Computed values

HISS run on CsSmGeSe4 (P212121), using the r2SCAN-rVV10 relaxed structure (remark: 4f levels left out) finished: computed E_g^dir = 2.98 eV [lab value: band gap 2.2 eV (orthorhombic)]
G₀W₀@r²SCAN run on Er2CdS4 (Fd-3m), geometry: r2SCAN (remark: 4f levels left out) finished: computed E_g^dir = 2.71 eV [lab value: band gap 1.8 eV (spinel)]